r2SCAN gives O on P's site at the In core of the perfect 60° dislocation in InP (F-43m) (Burgers vector 1/2⟨110⟩, line along ⟨110⟩, glide plane (111), core structure: glide set, with a 5/7 ring and a single period, one defect per 16.7 Å of line) a distance between oxygen and its closest atom in the bulk, charge +1 of 2.35 Å and a net charge on the oxygen atom from Löwdin population analysis, for the bulk defect with total charge +1 of -0.72 e.